First-principles data

- ordered Si₀.₅Ge₀.₂₅Sn₀.₂₅ [#187], neutral Si vacancy (next to 4 Si), 32-atom supercell, referenced to the pure elements: r2SCAN (remark: doubtful: it includes the strain energy of another functional's geometry) E_f 3.12 eV
- wurtzite AlAs [P63mc], (11-20) surface, 12.0 Å film: PBEsol mean NN distance 2.437 Å, slab thickness between the outermost nuclei 10.45 Å, separation of the closest pair of atoms 2.406 Å
- Al₃CuLa [#107], (1 0 0) facet, 8.6 Å thick: r2SCAN density of states within about 0.2 eV of the Fermi energy 0.558 states/eV per atom
- Ag2CuAl2 [C2/m], (001) surface, 9.3 Å film: PBE work function 4.17 eV